According to PBE, Na2MoO4 (sodium molybdate) in Cmcm (remark: doubtful) has a mean electron mass of 4.98 electron masses.
According to PBEsol, LiAg3Cl4 in C2/m (-1.5% biaxial strain parallel to (001)) has a mean electron mass of 0.30 electron masses.
At the r2SCAN level, YScAlN3 in Imm2 (+3.6% biaxial strain in the (001) plane) shows a mean electron mass of 0.36 electron masses.
At the r²SCAN+D3(BJ) level, MgTiSe3 in P4mm (remark: doubtful) shows a mean electron mass of 0.57 electron masses.
According to PBE, chalcopyrite NaPN2 in I-42d (-0.8% biaxial strain in the (001) plane) has a mean electron mass of 0.87 electron masses.
According to rVV10, alpha-molybdenum ditelluride (uniaxial ε_[1-100] = +3.6%, ε_⊥ = 0) (remark: doubtful) has a mean electron mass of 0.84 electron masses.
At the PBEsol level, CaC2-type barium peroxide shows a mean electron mass of 0.56 electron masses.
At the PBE level, NaYZr2O6 in Amm2 (at a pressure of 3 GPa) shows a mean electron mass of 0.49 electron masses.
At the r2SCAN level, Al8P7As in Pmm2 shows a mean electron mass of 0.32 electron masses.
According to PW91, willemite-II silicon nitride (ε_[111] = +1.5%, uniaxial) (remark: doubtful: the k-points may have missed a band edge, or a crossing of bands) has a mean electron mass of 0.82 electron masses. As measured, Si3N4 (amorphous) has an electron mass of 0.5 m_e (film, approximate value).
According to PBEsol, Cd2SSe in Cm has a mean electron mass of 0.08 electron masses.
According to PBEsol, Pb2SnTiO6 in P4/mmm (remark: doubtful) has a mean electron mass of 0.71 electron masses.
According to vdW-DF-cx, titanium dioxide-II (ε_[010] = -1%, uniaxial) (remark: doubtful) has a mean electron mass of 1.97 electron masses. In the lab, unstrained TiO2 (anatase, I41/amd) shows an electron mass of 1 m_e (smallest effective mass, slightly oxygen-deficient).
According to LDA, In2Ga6Te3Se5 in P3m1 (at a pressure of 2 GPa) (remark: doubtful: the gap is so narrow that the bands may be inverted) has a mean electron mass of 0.06 electron masses.
According to PBE, In5AlP6 in Pm (-1% biaxial strain parallel to (001)) has a mean electron mass of 0.07 electron masses.
According to r2SCAN, Ga6AlP2As5 in R3m (+2% uniaxial strain along [0001], other dimensions held) has a mean electron mass of 0.08 electron masses.
At the RPBE level, RbNaS in P4/nmm shows a mean electron mass of 0.29 electron masses.
At the PBEsol level, Hf2SSe3 in C2 shows a mean electron mass of 1.10 electron masses.
At the PBEsol level, LaLuAl2O6 in P4/mmm (at a pressure of 1.5 GPa) shows a mean electron mass of 0.49 electron masses.
According to RPBE, Li2NbBiO6 in R3 has a mean electron mass of 0.69 electron masses.
According to vdW-DF2, Hg2SO4 in P2/c (-3% biaxial strain in the (001) plane) has a mean electron mass of 0.33 electron masses.
According to PBE, an atomically thin sheet of Sb3ScSe2Te4 (lattice parameters set to Sb3GaSe2Te4 values) (remark: doubtful) has a mean electron mass of 0.15 electron masses.
According to PBE+D3(BJ), HfTiBr5Cl3 in P1 (remark: doubtful) has a mean electron mass of 3.76 electron masses.
At the PBEsol level, TaVMoO8 in Cm shows a mean electron mass of 1.12 electron masses.